We ran r²SCAN on F incorporated on the O sublattice in BaReO₃ (space group Pm-3m) (1 in 24) and found that its lattice constant a is 4.046 Å, its average bond length at the dopant site (2 nearest neighbors) is 2.165 Å and its relative change in volume per atom is 0.938 %.

When N incorporated on the O sublattice (next to 2 Sn) in Ba₂ZrSnO₆ (space group P4/mmm) (16.7% N) is calculated with r²SCAN, the lattice constant a is 5.912 Å, the c lattice constant is 4.227 Å, the average bond length at the dopant site (2 nearest neighbors) is 2.114 Å and the relative change in volume per atom is 1.911 %.

When Hf₄C₃N (space group P4/mmm) (under +1.6% of biaxial strain in the (001) plane) is calculated with GGA-PBE, the lattice constant a is 4.693 Å and the c lattice constant is 4.589 Å.

We ran r²SCAN+D3(BJ) on epsilon-GaTe and found that its lattice constant a is 4.072 Å, its c lattice constant is 16.93 Å, its mass per unit volume is 5.394 g/cm^3, its avg. NN distance rNN is 2.545 Å and its average interlayer spacing is 8.463 Å. Experiment gives GaTe (monoclinic, C2/m) a density of 5.44 g/cm³.

When HfTi₅N₆ (space group P2/m) is calculated with GGA-PBEsol, the lattice constant a is 5.224 Å, the length of lattice vector b is 3.019 Å, the c lattice constant is 7.367 Å and the conventional-cell β is 90.02 °.

We ran GGA-PBE on a two-dimensional (2D) nanosheet of ordered Bi₂S₁.₅Te₁.₅ and found that its lattice constant a is 4.243 Å, its length of lattice vector b is 7.357 Å and its height difference Δz between the highest and lowest atoms is 7.367 Å.

When P substituting for Se in SnGeSSe (space group R3m) (25% P) is calculated with GGA-PBEsol, the lattice constant a is 3.947 Å, the c lattice constant is 19.47 Å, the average bond length at the dopant site (6 nearest neighbors) is 2.739 Å and the relative change in volume per atom is -3.877 %.

We ran GGA-PBEsol on HgGaAlO4 (space group R3m) and found that its lattice constant a is 3.138 Å, its c lattice constant is 28.07 Å, its mass per unit volume is 7.519 g/cm^3, its avg. NN distance rNN is 1.957 Å and its minimum interatomic distance is 1.830 Å.